[r2SCAN+rVV10] Ba3SnS (Pnma, #62): average volume per atom = 38.6 Å³ per atom
[DFT (PBEsol)] Na2MgSiS4 (Pc): calculated density = 2.00 g/cc